crystal & symmetry & theory & a-axis length [Å] & unit-cell parameter c [Å] & mass density [g/cm^3] & average nearest-neighbor distance ⟨d$_{NN}$⟩ [Å] & shortest bond length from Zr to its first coordination sphere [Å] & maximum distance from Zr to its first-shell neighbors [Å] \\
\hline
CN$_2$Zr$_3$ & No. 164 & GGA-PBEsol & 3.254 & 7.943 & 7.150 & 2.284 & 2.275 & 2.328 \\